{"formula": "Ruddlesden–Popper (RP) compound Ba2HfO4", "case": "(001) epitaxial film at a biaxial misfit strain of +2%, I4/mmm phase", "xc": "DD-PBE0 on r2SCAN+rVV10 geometries", "remark": "not checked against measurements; functionals give different space groups", "computed band gap [eV]": 5.44}
{"formula": "(101) face of low cristobalite (SiO2) bearing 4.9 F atoms per nm²", "case": "etch step (*O)SiF3 + COF2(g) → *OCOF + SiF4(g) (COF2 breaking the last Si-O back bond; once the site has reacted with 2 HF), 1.63 nm² slab model", "xc": "RPBE//r2SCAN+rVV10", "remark": "r2SCAN+rVV10 missed its lab check on barriers", "activation barrier relative to the adsorbed reactants [eV]": 2.80, "transition-state energy relative to the separated reactants [eV]": 2.81, "ΔE‡_rev (adsorbed products → TS) [eV]": 2.80}
{"formula": "HfO2 in the polar orthorhombic Pca2_1 phase", "case": "(011) film at +1% in-plane biaxial strain, single-domain switching, polar and nonpolar (spacer) layers trading places", "xc": "LDA", "remark": "the same calculation in r2SCAN+rVV10 missed its lab check; real films switch at far lower fields", "intrinsic Ec from the steepest slope of the path (forward) [MV/cm]": 18.3, "intrinsic coercive field for backward switching, from the steepest slope of the energy path [MV/cm]": 18.3}
{"formula": "interface model of orthorhombic Hf0.5Zr0.5O2(100) on a-SiO2", "case": "Zr atom (bonded to 6 O at 2.01 to 2.36 Å; 2.2 Å from the defect's centre; 3.7 Å into the orthorhombic Hf0.5Zr0.5O2 from the interface) at an O vacancy (charge 0; 1.8 Å into the orthorhombic Hf0.5Zr0.5O2 from the interface) in a stack", "xc": "HSE", "remark": "one small model of the interface; the alloy is an ordered stand-in", "q_Zr (IAO, ground state) [e]": 1.36}
{"formula": "non-crystalline Ta2O5 with 4.7 surface OH groups per square nanometer", "case": "reaction C4H12NOSi* + H2 → C4H13NOSi + H* at a full inhibitor layer of bis(dimethylamino)dimethylsilane (bound by SiMe2(NMe2)2 + H* → SiC4H12N* + C2H7N; 3.1 per nm²), slab cell with a surface area of 1.27 nm²", "xc": "rev-vdW-DF2//r2SCAN+rVV10", "remark": "r2SCAN+rVV10 missed its lab check on layers' densities and losses; one patch of a glass that a learned potential made; the slab has a lower form", "ΔE_rxn (separated reactants → adsorbed products) [eV]": 1.29, "overall energy change of reaction from isolated reactants to isolated products [eV]": 2.02, "desorption energy of the gaseous by-product [eV]": 0.73}
{"formula": "bare a-Al2O3 slab", "case": "reaction Al(hfac)* + Hhfac(g) → Al(hfac)2* + H* (on O) at a top Al atom (originally bonded to 3 O), A = 1.11 nm² per surface cell", "xc": "ωB97M-V//r2SCAN+rVV10", "remark": "not checked against measurements; a state may be metastable; crowded by its periodic images; one patch of a glass that a learned potential made", "reaction energy of ligand uptake [eV]": -1.85}
{"formula": "tetragonal (P42/nmc) Hf0.5Zr0.5O2 with Ca on 3.12% of the cation sites and compensating vacancies on 1.56% of the O sites", "case": "clamped to the polar phase's (111) plane at 0% biaxial strain, in its own lowest orientation, one quasi-random Zr16Hf15CaO63 cell", "xc": "HSE06 on r2SCAN+rVV10 geometries", "remark": "the same calculation in r2SCAN+rVV10 missed its lab check", "energy relative to the polar o-phase (Pca2_1) film [meV per formula unit]": 38.6}
{"formula": "SiI3OC(CH3)(CHC(CH3)(O))* → acac* + SiI3* on the Ru/Si-terminated (110) surface of CsCl-type RuSi", "case": "acac: acetylacetonate", "xc": "harmonic transition-state theory on r2SCAN+rVV10//rev-vdW-DF2", "remark": "the same calculation in rev-vdW-DF2 missed its lab check on barriers; it probably has a faster way to split; only an estimate, as no saddle converged", "common logarithm of the rate constant of the back reaction in s⁻¹ per site, at 300 °C and unit coverages": -4.4, "log₁₀ of the surface reaction probability per collision from the gas phase at 300 °C": 0.0}
{"formula": "silicon nitride (Si3N4)", "case": "PKA on the N sublattice, β-Si3N4 lattice, recoil atom on a C3 axis with 3 Si nearest neighbors, 182-atom box at 0 K, launched with 17.2 eV of kinetic energy along [0.03 -0.27 0.24 1], 41° off head-on with a bonded neighbor, launch line missing the N atom 2.7 Å ahead by 0.9 Å, single MD run", "xc": "r2SCAN molecular dynamics", "excess potential energy over the defect-free crystal at t = 293.1 fs [eV]": 11.02}
{"formula": "Cu2O", "sg": "Pn-3m", "case": "B on Cu's site", "xc": "HSE", "remark": "a further charge may be stable; a charge may not be stable", "max. stable charge state q [e]": 2}
{"formula": "I2 on clean Cu(111)", "case": "coverage 1.14 per nm², reacted: split into 2 × I (on Cu), 1 I-I bond opened", "xc": "r2SCAN+rVV10", "shortest bond from adsorbate I to surface Cu [Å]": 2.65}
{"formula": "a-InGaZnO (In:Ga:Zn = 1:1:2)", "case": "H atom (neighbours Zn at 1.76 Å (which has 4 O); nearest O at 2.31 and 2.54 Å) with the most spin in its sphere at interstitial H (charge 0; as H on metal; nearest metals Zn at 1.8 Å, Zn at 2.4 Å, Zn at 2.4 Å, Zn at 2.7 Å and Zn at 3.1 Å)", "xc": "LAK on r2SCAN geometries", "remark": "a learned potential made the glass; this form is never the stable one in HSE06", "s-like net spin within the atom's PAW radius [electrons]": 0.247}
{"formula": "interstitial F in a stack of amorphous HfO2 between TiN(001) electrodes with 5.2 more O per nm²", "case": "2.3 Å inside the electrode from interface 1, 8.6×10¹³ per cm²", "xc": "HSE", "remark": "one site in one model; the defect moves or rebonds away from this site; only metastable here; includes a wider rearrangement of the stack; not checked against measurements", "E_form (EF = electrode Fermi level, μ referenced to molecular F2) [eV]": 1.36}
{"formula": "fully oxygen-covered TiN(111), with the O adatoms extending the N sublattice and a third of them carrying H", "case": "Mo atom (in C8H27MoN4; bonded to 4 N, and to O of the surface) of reacted Mo(NMe2)4 (turned into C8H27MoN4 (with H3 from the slab, on O)), 1.08 nm⁻² coverage", "xc": "RPBE ΔSCF on r2SCAN+rVV10 geometries", "remark": "its lab check passed, but had no case like this; an idealized termination; its calibration, in a metal, may not carry over; other products may be lower; less sure for a transition metal in a compound", "EB(Mo 3d5/2) (EF = 0, calibrated to one experimental line) [eV]": 227.70}
{"formula": "tetragonal (P42/nmc) ZrO2 with Si on 6.25% of the cation sites", "case": "clamped to the polar phase's (111) plane at -3% biaxial strain, in its own lowest orientation, one quasi-random Zr30Si2O64 cell", "xc": "r2SCAN+rVV10", "remark": "the tetragonal cell is distorted, and is tetragonal only on average", "V/N_cation [Å^3]": 33.31, "half the trace of the in-plane stress tensor (tensile positive) [GPa]": -2.9}
{"formula": "CHCHCHCHCHO(ads) → CHCHCHCHCO(ads) + H(ads) on the Rh(111) surface", "xc": "harmonic transition-state theory on r2SCAN+rVV10//rev-vdW-DF2", "remark": "the same calculation in rev-vdW-DF2 missed its lab check on barriers; the slab's lower magnetic state isn't used", "log10 kf(200 °C) in s⁻¹": 10.8, "log10 kf(300 °C) in s⁻¹": 11.2, "log10 kf(400 °C) in s⁻¹": 11.5, "common logarithm of the rate constant of the back reaction in s⁻¹ per site, at 300 °C and unit coverages": 6.0}
{"formula": "amorphous LaAlO3", "case": "reaction La-O + HF → La-F + H-O of one molecule with one La-O bond, mean over 3 typical bonds", "xc": "r2SCAN on r2SCAN+rVV10 geometries", "remark": "the same calculation in r2SCAN+rVV10 missed its lab check on reaction energies; a learned potential made the glass; the search is unsure in glasses with a metal; many such bonds gave no path", "ΔE_rxn (vs. free molecule + empty glass, negative = favourable) [eV]": -0.83}
{"formula": "cubic diamond (carbon)", "case": "Sc on a lattice site, q = +1, defect density 1×10²⁰ cm⁻³, without phonon-carrier scattering", "xc": "r2SCAN + T-matrix and Boltzmann transport", "remark": "this method missed its lab check on dopants that give free carriers; rough, as its electronic state depends on the k-points", "average inverse relaxation time for phonon-defect scattering at 4 THz (force-constant change ΔK only) [ns⁻¹]": 1.1, "average inverse relaxation time for phonon-defect scattering at 6 THz (force-constant change ΔK only) [ns⁻¹]": 48, "average inverse relaxation time for phonon-defect scattering at 8 THz (force-constant change ΔK only) [ns⁻¹]": 29, "average inverse relaxation time for phonon-defect scattering at 12 THz (force-constant change ΔK only) [ns⁻¹]": 180, "average inverse relaxation time for phonon-defect scattering at 16 THz (force-constant change ΔK only) [ns⁻¹]": 190, "average inverse relaxation time for phonon-defect scattering at 24 THz (force-constant change ΔK only) [ns⁻¹]": 140}
{"formula": "dissociation of adsorbed SiClF into adsorbed SiCl and F on the Si-terminated (111) surface of C54-phase TiSi2 with 17.6 preadsorbed Si atoms per nm²", "case": "lateral cell area: 1.36 nm²", "xc": "rev-vdW-DF2", "remark": "not checked against measurements; the surface itself rearranges; the layer rearranges into a lower form than its reference; an adsorbed state may be short-lived; the layer has a lower arrangement that the search missed; the search may have missed a lower arrangement of the layer", "ΔE of reaction with adsorbates at infinite separation [eV]": 0.21}
{"formula": "ClF3 on a hydroxylated hexagonal La2O3(0001) slab with 10.0 surface OH per nm²", "case": "not dissociated, surface concentration 0.83E14 cm-2", "xc": "r2SCAN+rVV10", "remark": "one of several forms of this termination; the surface is metastable, as it has a lower form; at best metastable, as a reacted form is lower in r2SCAN+rVV10", "deformation energy of the substrate [eV]": 1.35, "distortion energy of the adsorbate, E_dist,ads [eV]": 0.98, "ΔE_int of the deformed adsorbate and slab [eV]": -4.42, "dispersion component of the adsorption energy from the nonlocal correlation functional [eV]": -0.29, "adsorption ΔZPE [eV]": 0.01, "maximum adsorbate vibrational wavenumber (harmonic approximation) [cm⁻¹]": 567}
{"formula": "amorphous In-Ga-Zn oxide (In:Ga:Zn = 3:1:1)", "case": "Zn atom (bonded to 4 O; 2.57 Å from the defect) at an O vacancy holding one H (charge +1; as H on metal; the missing O was bonded to 2 In, 1 Ga and 1 Zn; nearest metals Ga at 1.9 Å, In at 2.4 Å, In at 2.5 Å, Zn at 2.6 Å and In at 3.4 Å)", "xc": "HSE06 on r2SCAN geometries", "remark": "such values missed their lab check; a learned potential made the glass", "nuclear quadrupole coupling constant C_Q of ⁶⁷Zn [MHz]": -30.6}
{"formula": "a-InGaZnO4 (cooling rate 270 K/ps)", "case": "In atom (neighbours O at 2.10, 2.11, 2.13, 2.15, 2.26 and 2.56 Å; nearest metal In at 3.08 Å), quenched sample no. 1, free of defects", "xc": "r²SCAN", "remark": "not checked against measurements; a learned potential made the glass", "In 1s BE shift (initial state only) vs. mean In BE of the defect-free film [eV]": -0.23}
{"formula": "holes self-trapped as a peroxide in the +2 charge state in amorphous indium gallium oxide (In:Ga atomic ratio 1:5)", "case": "residing within a few Å of an O atom with states at the top of the valence band, original first shell: 1 Ga at 1.86 Å, 2 In at 2.03 and 2.13 Å", "xc": "HSE", "remark": "a learned potential made the glass; not checked against measurements, and a related check on crystals missed; one site in one model", "(0/2+) defect level below the bottom of the conduction band [eV]": 1.91, "(0/2+) defect level above the top of the valence band [eV]": 1.13}
{"formula": "NaAuSn", "sg": "Pnma", "case": "r2SCAN-optimized geometry with lattice parameters b < a < c", "xc": "r²SCAN", "(ρ₀λ)_a, constant mean free path [×10⁻¹⁶ Ω m²]": 37.6, "ρ₀λ product along b (constant mean free path approximation) [×10⁻¹⁶ Ω m²]": 19.8, "product of bulk resistivity and electron mean free path for current along c, with constant mean free path [×10⁻¹⁶ Ω m²]": 23.6, "ρ×λ figure of merit (constant mean free path, from the isotropic average of the conductivity tensor) [×10⁻¹⁶ Ω m²]": 25.1}